Calculated properties

## the aqueous oxidation of the Si-Si bond of Si(OH)3-SiH2BH3⁻ (a cluster model of boron-doped silicon) by HO2⁻, 3 further explicit waters, etchant at 1 mol/L, multistep oxidation
B3LYP-D4/C-PCM results
remark: this method missed its lab check; continuum solvation is poor at so high a charge
rise in G at 25 °C evaluated between the same two points as the ωB97M-V barrier: 45.5 kJ mol⁻¹

## amorphous mixed oxide of indium, gallium and zinc in the atomic proportions 1:1:4, O atom (bonded to 1 In and 3 Zn; 3.13 Å from the defect) at an O vacancy with one H 4.2 Å away (charge -1; as H on metal; the missing O was bonded to 1 In and 3 Zn; the metals nearest to the vacant site are Ga at 1.5 Å, In at 1.8 Å, Zn at 2.5 Å, Zn at 2.6 Å and Zn at 3.3 Å)
r2SCAN meta-GGA results
remark: not checked against measurements; a learned potential made the glass; metals trap two of the electrons, and in HSE06 such forms are almost never as stable as charge +1; without the cell's charged background, about 0.2 eV higher per unit of positive charge; with the core hole its sign may differ
initial-state ΔBE(O 1s) vs. the O mean in the defect-free film: 0.09 eV
ΔEB(O 1s, initial state) with respect to the same site in the defect-free cell: 0.03 eV